DFT results

Crystal & Symmetry & Case & Functional & Remark & Result \\
\hline
hexagonal Nb3AsSe3 & P63/m, hexagonal & Pb atom occupying an As lattice site, 1 in 4 & r2SCAN & - & a-axis lattice constant 10.04 Å; c-axis length 3.568 Å; average bond length at the dopant site (6 nearest neighbors) 2.813 Å; ΔV/V (per-atom volumes) 2.414 % \\
tetragonal Pd3Au12In & P4/mmm, tetragonal & Fe atom occupying a Pd lattice site (site 1 of 2), 1 in 6 & r2SCAN & - & a-axis lattice constant 4.111 Å; c-axis length 16.25 Å; average bond length at the dopant site (12 nearest neighbors) 2.862 Å; ΔV/V (per-atom volumes) -0.129 % \\
orthorhombic Ta2WMo2 & Fmm2, orthorhombic & - & r2SCAN & - & a-axis lattice constant 3.202 Å; b lattice parameter 4.599 Å; c-axis length 22.42 Å \\
tetragonal Mn2CoZn & P4mm, tetragonal & - & PBEsol & doubtful & a-axis lattice constant 2.835 Å; c-axis length 5.662 Å \\